[r2SCAN meta-GGA] Nb2Rh2InSb [I-42d], (110) surface, 8.7 Å film: mean nearest-neighbour distance = 2.566 Å, slab thickness d between the centres of the outermost atoms = 6.963 Å, separation of the closest pair of atoms = 2.478 Å
[r2SCAN meta-GGA] Hf₂TiNbN₄ [#160], (112̄0)-oriented surface, t_film = 6.2 Å: mean nearest-neighbour distance = 2.063 Å, slab thickness d between the centres of the outermost atoms = 4.953 Å, separation of the closest pair of atoms = 1.924 Å
[r2SCAN+D3(BJ)] Janus SnSSe [#156], atomically thin sheet, 2 monolayers: mean nearest-neighbour distance = 2.627 Å, thickness excluding van der Waals radii = 9.142 Å, average spacing between adjacent layers = 6.103 Å
[DFT (PBEsol)] ScNiC₂, (100) slab, about 8 Å thick, with copper in place of the outermost nickel: mean nearest-neighbour distance = 1.728 Å, thickness excluding van der Waals radii = 6.817 Å, substituent–host nearest-neighbor distance in the film = 2.066 Å
[r2SCAN meta-GGA] SrHg₂In₂ [#139], (1 0 0)-oriented surface, t_film = 9.1 Å: mean nearest-neighbour distance = 3.005 Å, slab thickness d between the centres of the outermost atoms = 7.260 Å, separation of the closest pair of atoms = 2.858 Å
[r2SCAN meta-GGA] Ge3Si2C [P3m1], (11-20) surface, 9.2 Å film: mean nearest-neighbour distance = 2.169 Å, slab thickness d between the centres of the outermost atoms = 8.648 Å, separation of the closest pair of atoms = 1.858 Å
[r2SCAN meta-GGA] TiW2NbO8 [Imm2], (010) surface, 10.3 Å film: mean nearest-neighbour distance = 1.932 Å, slab thickness d between the centres of the outermost atoms = 9.613 Å, separation of the closest pair of atoms = 1.844 Å
[r2SCAN meta-GGA] Pd₄AuIn [#12], (1 0 0)-oriented surface, t_film = 4.2 Å: mean nearest-neighbour distance = 2.693 Å, slab thickness d between the centres of the outermost atoms = 2.651 Å, separation of the closest pair of atoms = 2.651 Å
[HSE06 hybrid DFT] Y₂ScIn₃Se₆ [#12], (0 1 0)-oriented surface, t_film = 18.0 Å: mean nearest-neighbour distance = 2.871 Å, slab thickness d between the centres of the outermost atoms = 16.32 Å, separation of the closest pair of atoms = 2.713 Å
[r2SCAN meta-GGA] LaAgZn2 [Fm-3m], (110) surface, 12.1 Å film: mean nearest-neighbour distance = 2.903 Å, slab thickness d between the centres of the outermost atoms = 10.40 Å, separation of the closest pair of atoms = 2.767 Å
[r2SCAN meta-GGA] BaPdSi₃ [#107], (1 0 0)-oriented surface, t_film = 4.4 Å: mean nearest-neighbour distance = 2.603 Å, slab thickness d between the centres of the outermost atoms = 3.005 Å, separation of the closest pair of atoms = 2.384 Å
[r2SCAN meta-GGA] V₂MoFe [#225], (1 1 0)-oriented surface, t_film = 6.2 Å: mean nearest-neighbour distance = 2.481 Å, slab thickness d between the centres of the outermost atoms = 4.193 Å, separation of the closest pair of atoms = 2.429 Å
[r2SCAN meta-GGA] Y₃Sb₂S [#164], (101̄0)-oriented surface, t_film = 10.8 Å: mean nearest-neighbour distance = 2.849 Å, slab thickness d between the centres of the outermost atoms = 10.09 Å, separation of the closest pair of atoms = 2.623 Å
[r2SCAN meta-GGA] SrFeN₂ [#14], (1 1 0)-oriented surface, t_film = 8.8 Å: mean nearest-neighbour distance = 1.931 Å, slab thickness d between the centres of the outermost atoms = 7.997 Å, separation of the closest pair of atoms = 1.635 Å
[r2SCAN meta-GGA] Ir₈Pt [#139], (1 0 1)-oriented surface, t_film = 3.5 Å: mean nearest-neighbour distance = 2.525 Å, slab thickness d between the centres of the outermost atoms = 2.014 Å, separation of the closest pair of atoms = 2.513 Å
[r2SCAN meta-GGA] V5Pd7 [C2/m], (100) surface, 8.1 Å film: mean nearest-neighbour distance = 2.575 Å, slab thickness d between the centres of the outermost atoms = 6.998 Å, separation of the closest pair of atoms = 2.484 Å